interfacial diffusion of Cl at the Mo(110)/TaN(0001) coincidence interface with Ta-terminated WC-type TaN, matched at 15:14 surface cells, rotated by 0.4°, TaN strained by 1.4% and -0.7% by r2SCAN (remark: this method missed its lab check; an idealized interface) → migration energy of the Cl interstitial or interstitialcy along [-111] 2.46 eV, migration energy of the Cl interstitial or interstitialcy along [1-12] 2.38 eV